DFT results

With r2SCAN, we obtain for MgSc$_{5}$ (space group #123) a N(E$_{F}$) of 0.62 per eV per atom.
Calculations on Pd$_{6}$CrTe$_{2}$ (space group #107) with r2SCAN yield a N(E$_{F}$) of 0.77 per eV per atom.
Calculations on Cu6GeSi (space group P4/mmm) with r2SCAN yield a d$_{NN}$(Cu–Cu) of 2.53 Å, a nearest-neighbour bond length d(Cu–Si) of 2.53 Å and a nearest-neighbour bond length d(Cu–Ge) of 2.57 Å.
Calculations on TeSe$_{2}$ (space group #5) with GW (G0W0@r2SCAN) yield a calculated electronic band gap of 1.18 eV.
Calculations on FeInNpO6 (space group P42nm) with r2SCAN+U yield a ΔE$_{f}$ of -2.26 eV per atom.
Calculations on HfTiSi2As2 (space group P4mm) with r2SCAN yield a magnitude of e²qQ/h at the Ti site of 5.26 MHz, a highest nuclear quadrupole resonance frequency of titanium of 1.13 MHz, an electric field gradient V$_{zz}$ at Si of -4.46 ×10²¹ V/m² and an EFG asymmetry parameter η at the Si site of 0.12.
Calculations on Nb$_{2}$TaTe$_{6}$ (space group #12) with r2SCAN+rVV10 yield a calculated electronic band gap of 0.00 eV.
With r2SCAN, we obtain for LaAu2Al2 (space group P4/nmm) a C$_{abs}$/V of a small sphere in water (400–700 nm) of 23 μm²/μm³ and a C$_{abs}$/V of a small sphere in water (700–1350 nm) of 6.1 μm²/μm³.